With r2SCAN+rVV10, we obtain for rutile-phase TiO2 containing 1 Al in place of Ti and 1 F in place of O per 8 formula units (lowest arrangement found, (101) film clamped to the lattice of MoO2, space group P1, the ideal rutile cell's axes) (remark: not checked against measurements; functionals disagree on how polar it is; for one orientation of the dopants; undoped rutile TiO2 comes out much too soft; includes local shifts around the defects) a mean Ti polar displacement along the a axis of 0.006 Å, an average polar displacement of Ti along b of 0.020 Å and an avg. Ti polar shift ∥ c of 0.049 Å.
Calculations on rutile TiO2 with 2 Ti replaced by Al and 1 oxygen vacancy in a supercell of 8 formula units (lowest arrangement found, (110) film clamped to the lattice of IrO2, space group Cm, the ideal rutile cell's axes a ≤ b) with r2SCAN+rVV10 (remark: not checked against measurements; undoped rutile TiO2 comes out much too soft; includes local shifts around the defects) yield a mean Ti polar displacement along the a axis of 0.030 Å, an average polar displacement of Ti along b of 0.030 Å and an avg. Ti polar shift ∥ c of 0.153 Å.
Calculations on anatase TiO2 with 2 Gd for Ti and 1 O vacancy in 12 formula units (lowest arrangement found, stress-free, space group P1, the ideal anatase cell's axes a ≤ b) with PBEsol (remark: not checked against measurements; the anatase cell is partly reconstructed; an anion lies between two sites, so this means little; includes local shifts around the defects) yield a mean Ti polar displacement along the a axis of 0.042 Å, an average polar displacement of Ti along b of 0.058 Å and an avg. Ti polar shift ∥ c of 0.105 Å.
With r2SCAN+rVV10, we obtain for perovskite CaTiO3 with 6 Sn for Ti in 8 formula units (one quasi-random cell, stress-free, space group P21, pseudocubic axes a ≤ b ≤ c) (remark: not checked against measurements; includes local shifts around the defects) a mean Ti polar displacement along the a axis of 0.096 Å, an average polar displacement of Ti along b of 0.000 Å, an avg. Ti polar shift ∥ c of 0.000 Å and an ionic polarization calculated from formal charges of 4.6 μC/cm2.
Calculations on rutile-type TiO2 with 1 Dy and 1 Ta substituted on the Ti sublattice per 8-formula-unit cell (lowest arrangement found, stress-free, space group Cm, the ideal rutile cell's axes a ≤ b) with PBEsol (remark: not checked against measurements; undoped rutile TiO2 comes out much too soft; includes local shifts around the defects) yield a mean Ti polar displacement along the a axis of 0.039 Å, an average polar displacement of Ti along b of 0.039 Å and an avg. Ti polar shift ∥ c of 0.014 Å.
With r2SCAN+rVV10, we obtain for perovskite SrTiO3:Al,F (1 Al_Ti + 1 F_O per 4 f.u.) (lowest arrangement found, stress-free, space group P4, pseudocubic axes a ≤ b ≤ c) (remark: not checked against measurements; omits the quantum motion that keeps real SrTiO3 non-polar; includes local shifts around the defects) a mean Ti polar displacement along the a axis of 0.000 Å, an average polar displacement of Ti along b of 0.000 Å and an avg. Ti polar shift ∥ c of 0.100 Å.
Calculations on the rutile phase of TiO2 ((100) film at +2% biaxial strain, space group Pnn2, the ideal rutile cell's axes) with LDA (remark: not checked against measurements; functionals disagree on how polar it is; undoped rutile TiO2 comes out much too soft) yield a mean Ti polar displacement along the a axis of 0.000 Å, an average polar displacement of Ti along b of 0.000 Å and an avg. Ti polar shift ∥ c of 0.043 Å.
With r2SCAN+rVV10, we obtain for Hf-substituted rutile TiO2 (1 Hf_Ti per 8-f.u. cell) ((001) film at +2% biaxial strain, space group C2, the ideal rutile cell's axes a ≤ b) (remark: not checked against measurements; functionals disagree on how polar it is; undoped rutile TiO2 comes out much too soft; includes local shifts around the defects) a mean Ti polar displacement along the a axis of 0.026 Å, an average polar displacement of Ti along b of 0.026 Å and an avg. Ti polar shift ∥ c of 0.000 Å.
With LDA, we obtain for anatase TiO2 with 2 Al for Ti and 1 O vacancy in 8 formula units (lowest arrangement found, (101) film at -2% biaxial strain, space group P1, the ideal anatase cell's axes) (remark: not checked against measurements; the anatase cell is partly reconstructed; an anion lies between two sites, so this means little; functionals give different space groups; for one orientation of the dopants; includes local shifts around the defects) a mean Ti polar displacement along the a axis of 0.011 Å, an average polar displacement of Ti along b of 0.072 Å, an avg. Ti polar shift ∥ c of 0.062 Å and an ionic polarization calculated from formal charges of 18.6 μC/cm2.
With LDA, we obtain for TiO2 (anatase, 8 f.u.) with 4 of the Ti sites occupied by Al and 2 of the O sites vacant (lowest arrangement found, stress-free, space group P1, the ideal anatase cell's axes a ≤ b) (remark: not checked against measurements; the anatase cell is probably only metastable; the anatase cell is partly reconstructed; an anion lies between two sites, so this means little; includes local shifts around the defects) a mean Ti polar displacement along the a axis of 0.007 Å, an average polar displacement of Ti along b of 0.238 Å, an avg. Ti polar shift ∥ c of 0.147 Å and an ionic polarization calculated from formal charges of 38.8 μC/cm2.
With LDA, we obtain for Pb-substituted Ruddlesden-Popper Sr2TiO4 (1 Pb on Sr sites per 4 f.u.) (stress-free, space group Cm, the ideal Ruddlesden-Popper cell's axes a ≤ b) (remark: not checked against measurements; includes local shifts around the defects) a mean Ti polar displacement along the a axis of 0.000 Å, an average polar displacement of Ti along b of 0.020 Å and an avg. Ti polar shift ∥ c of 0.004 Å.
With PBEsol, we obtain for a rutile (100) TiO2/ZrO2 SL (5 and 1 cation planes in turn, stress-free, space group P2, the ideal rutile cell's axes) (remark: not checked against measurements; the rutile cell can't hold a distortion that may lower it; functionals disagree on how polar it is; undoped rutile TiO2 comes out much too soft) a mean Ti polar displacement along the a axis of 0.000 Å, an average polar displacement of Ti along b of 0.000 Å and an avg. Ti polar shift ∥ c of 0.119 Å.